[PBEsol on HSE06 geometries] β-silicon nitride, Ti_i, charge +2, spin 1, about S6 symmetry, nucleus: Si with 4 N at 1.72 to 1.78 Å, 3.47 Å from the atom with the most spin, mean of 6 alike: local spin population from Voronoi analysis = 0.004 electrons
[r2SCAN+rVV10] H-containing amorphous SiBCN (8 at.% H, simulated as Si28B24N54C8H10), one CO molecule, migration bottleneck in a single cell, within a ring of 4 Si, 4 B, 2 C and 6 N, nearest atom of the unperturbed glass 1.84 Å from the center, O–H the shortest contact at 1.88 Å (remark: not checked against measurements; the glass is a bond-switching model; for the intact gas, which may also react with the glass): bottleneck energy of the easiest permeation path through the glass, relative to the permeant in vacuum = 0.89 eV, diffusion energy barrier ΔE_diff (top of the easiest pathway through the glass, with the lowest-energy site as zero) = 1.32 eV, ΔZPE (permeation barrier) = 0.05 eV
[rev-vdW-DF2//r2SCAN+rVV10] fluorinated α-Al2O3(0001), with 15.3 F per nm², reaction Al* + F* + Hhfac(g) → Al(hfac)* + HF(g) at a top Al atom (originally bonded to 3 O and 3 F), 1.37 nm² cell (remark: not checked against measurements; a state may be metastable): energy of reaction for ligand uptake = 1.76 eV
[PBE0-D3(BJ)//ωB97X-D3(BJ)] gas-phase dissociation SnMe3(O2CH) → SnMe2(O2CH) + CH3 (remark: not checked against measurements): bond dissociation energy (BDE) at 0 K = 2.89 eV
[DFT-PBEsol] GaN (wurtzite), Ca content 4.17% and Zr content 4.17% of cation sites, no applied stress, one SQS realization with cell contents Ga44Ca2Zr2N48, uniformly poled (one domain) (remark: not checked against measurements): e33 = 0.98 C m⁻², e31 = -0.45 C m⁻², e15 = -0.30 C m⁻², e31,f piezoelectric coefficient of a substrate-clamped film = -0.76 C m⁻²
[B2GP-PLYP-D3(BJ)//ωB97X-D3(BJ)] gas-phase dissociative ionization e⁻ + Mg(vinyl)Cl → Mg(vinyl)⁺ + Cl + 2 e⁻ (remark: not checked against measurements): 0 K thermochemical threshold energy = 11.50 eV
[RPBE//r2SCAN+rVV10] chlorinated monoclinic HfO2(-111) surface at a Cl coverage of 9.2 nm⁻², reaction Hf* + 4 Cl* + H(Me2amd)(g) → Hf vacancy + HfCl3(Me2amd)(g) + HCl(g) (Me2amd = N,N'-dimethylacetamidinate) at a top Hf atom (originally bonded to 4 O and 3 Cl), surface unit cell of 1.31 nm² (remark: r2SCAN+rVV10 missed its lab check on which materials etch; includes the strain of a crowded layer; may include a rearrangement of the surface): overall ΔE per removed atom = -2.20 eV
[ωB97M-V/SMD//B3LYP-D4 with no outer waters] monoanion [CoCl2(OH)(H2O)2]⁻ in water solution, trigonal bipyramidal, quartet: energy of the highest occupied molecular orbital = -9.174 eV, E_LUMO (possibly a diffuse state) = 0.701 eV, continuum solvation energy = -279.8 kJ/mol, dipole moment relative to the centre of mass = 2.23 D
[RPBE on rescaled rev-vdW-DF2 geometries] W in place of one Si atom 0.6 Å below the Co/Si-terminated CoSi(100) surface (remark: the same calculation in rev-vdW-DF2 missed its lab check on pure metals): energy of the impurity at this site relative to the same kind of site 4.4 Å deep (negative means more stable here) = -0.35 eV
[r2SCAN-D4//ωB97X-D3(BJ)] gas-phase electron-impact dissociative ionization e + SiH2(CF3) → SiH(CF3)⁺ + H + 2e (remark: not checked against measurements): 0 K thermochemical threshold energy = 12.35 eV
[HSE06 on r2SCAN geometries] a-Ga2O3, O atom (bonded to 4 Ga at 2.00 to 2.05 Å), defect-free, melt-quenched sample 4 (remark: such values missed their lab check; a learned potential made the glass): electric quadrupole coupling constant C_Q of the O-17 nucleus = -1.18 MHz
[DFT-r2SCAN] 4H-silicon carbide, nearest-neighbor V_C–O_C pair, ground-state configuration in each charge state (remark: not checked against measurements): double donor level (+/2+) above Ev = 0.92 eV, pressure coefficient of the (+2/+1) transition level relative to the valence band maximum = -5 meV/GPa, pressure coefficient of EC − ε(+2/+1) = 7 meV/GPa
[HSE06 ΔSCF on r2SCAN geometries] alpha-quartz silicon dioxide, nearest-neighbor V_O–As_Si pair, charge -1, atom: O with 1 Si at 1.61 Å and 1 As at 1.83 Å, 1.8 Å from the defect (remark: such values missed their lab check): change in oxygen 1s binding energy from its perfect-crystal value = -1.99 eV
[r2SCAN+rVV10] fully strained (unrelaxed in-plane) epitaxial W layer on Ir(111): algebraically smaller principal coherency strain vs the film's own bcc (110) (tensile positive, compressive negative) = -14.3 %, ε_max, principal misfit strain referenced to the film's own bcc (110) (tensile positive) = 5.0 %, biaxial strain ε vs. fcc (111) at equal volume per atom (tensile > 0) = -3.7 %
[HSE06 at r2SCAN's lattice] hexagonal gallium(III) nitride, nearest-neighbor H_i–Mn_Ga pair, charge 0, C3v symmetry, local vibrational mode: the 3rd highest of 3, mostly of atoms other than the defect's H, in a phonon gap (remark: its lab check passed, but had no case like this): harmonic vibrational wavenumber = 497 cm⁻¹
[ωB97X-D3(BJ)] reactant adduct in the vapor-phase ligand-exchange step IrF6 + Al(C2H5)3 → Ir(C2H5)F5 + Al(C2H5)2F, 2S + 1 = 4: Al-F internuclear distance for the bond formed in going from reactants to products = 1.89 Å, Mayer bond index of the Al-F bond that the reaction creates = 0.51
[DFT-r2SCAN] threefold-coordinated Si atom bonded to two N and one O, close to the Si4O5N2/Si(001) interface, 4.1 Å into the amorphous Si4O5N2 from interface 1, total charge 0, reaction: Si-H + H′2 → Si-H′ + HH′ (remark: one path at one site in one model; not checked against measurements): relative energy of the initial configuration (zero: neutral passivated defect alone + gaseous H2) = 0.06 eV, transition-state energy relative to the isolated neutral passivated site and gas-phase H2 = 1.97 eV, product-state energy referenced to the isolated neutral passivated defect and gaseous H2 = -1.04 eV
[HSE06-D3(BJ)//r2SCAN+rVV10] Si(100) 2×1 with both atoms of every dimer bearing one F, etch step F2(g) → F (on a further Si and a further Si) + F (on the site's own Si), with the surface's Si-Si parted (the first reaction of F2 near the Si-Si back bond of (*Si)2SiF2; once the site has reacted with 1 F2), surface unit cell of 1.18 nm² (remark: not checked against measurements): adsorption energy before reaction (negative if bound) = -0.04 eV, ΔE_rxn (separated reactants → product) = -5.66 eV
[ωB97X-D3(BJ)] gaseous HfF(NMe2)3⁻, doublet, anion of: tris(dimethylamido)fluorohafnium (remark: the ion is at best metastable): zero-point vibrational energy = 6.676 eV
[ωB97M-V//ωB97X-D3(BJ)] the gas-phase dissociation RhCp(PH3) → Rh(PH3) + Cp (remark: not checked against measurements; a ground state's spin is unsure): bond dissociation energy (BDE) at 0 K = 2.78 eV
[DFT-r2SCAN] body-centered cubic niobium metal, interstitial B diffusion, path: the lowest for long-range travel (remark: an unconfirmed saddle; the same calculation in PBEsol missed its lab check): minimum eigenvalue of ΔPij = Pij(saddle) − ⟨Pij(ground state)⟩, averaged over orientations, P being the elastic dipole tensor (positive for expansion) = -6.9 eV, middle principal value of the elastic dipole difference between the transition state and the orientational average of the ground state, positive for expansion = 4.0 eV, maximum eigenvalue of the elastic dipole difference P_saddle − ⟨Pgs⟩, with ⟨ ⟩ the average over orientations (positive = expansive) = 4.0 eV
[HSE06 (partly with r2SCAN force constants) + T-matrix and Boltzmann transport] indium gallium zinc oxide [R3m], W_Ga, ordered model, q = +3, n_def = 1×10²⁰ cm⁻³, without phonon-carrier scattering (remark: the same calculation in r2SCAN missed its lab check on dopants that give free carriers; the defect's scattering is probably a little low; the real, disordered material conducts heat much less well): lattice thermal conductivity perpendicular to the c axis at 300 K = 19.0 W/m-K, lattice thermal conductivity along the c axis at 300 K = 15.5 W/m-K
[r2SCAN on r2SCAN+rVV10 geometries] clean (110) surface of RuAl, Cl atom (bonded to B, and to Ru of the surface; one of 2 alike) of intact adsorbed BCl3, adsorbate coverage of 1.00 per nm² (remark: at best metastable, as a reacted form is lower): net Bader charge of the chlorine atom in the ground state = -0.69 e, Bader charge on Cl in the core-hole state, including the charge of the hole = -0.15 e, Bader electron gain ΔN of the adsorbate in response to core ionization (overestimates the transferred charge) = 0.65
[DFT-r2SCAN] ruthenium metal [P6_3/mmc], free-standing 0.21 nm thick (0001) film, thickness of 1 atomic plane (remark: magnetic here, unlike the bulk, perhaps spuriously): maximum magnetic moment per atomic site = 2.02 Bohr magnetons, net total of the atom-resolved magnetic moments (1-atom cell) = 2.02 Bohr magnetons